At the HSE06 ΔSCF on r²SCAN geometries level, an O atom (neighbours Ga at 1.85 Å (which has 4 O), Zn at 2.00 Å (3 O), In at 2.05 Å (5 O), Zn at 2.42 Å (6 O); 2.78 Å from the defect) at an O vacancy (charge 0; the missing O was bonded to 1 In and 2 Zn; nearest metals Zn at 1.7 Å, Zn at 1.8 Å, In at 1.8 Å, In at 3.2 Å and Ga at 3.5 Å) in amorphous phase of In-Ga-Zn-O with 3:1:2 cation stoichiometry (remark: not checked against measurements; a learned potential made the glass) shows an O 1s binding energy relative to the average for oxygen in the defect-free film of 0.38 eV.
According to RPBE, a single Zn atom adsorbed on Ir(111) (remark: the same calculation in r2SCAN+rVV10 missed its lab check on metal adatoms) has an adsorption energy relative to the free atom (negative = bound) of -1.177 eV.